Calculated properties

According to hybrid DFT (HSE06), TiAg2K2S4 [P1] has a median energy of the optical transitions of 5.970 eV.